First-principles data

Within HSE06, Taᵢ in 2H-tungsten disulfide (μ_i = μ_i(pure element) for every species) (remark: a lower state may be missing; a hybrid suits this metal reservoir poorly; not checked against measurements) is found to have a formation energy (E_F = E_g/2) of 4.55 eV, a stable charge state q at midgap E_F of 2 e, a formation energy (charge +2, Fermi level at VBM) of 2.96 eV, a formation energy (charge 0, Fermi level at VBM) of 5.38 eV and a formation energy (charge -1, Fermi level at VBM) of 6.90 eV.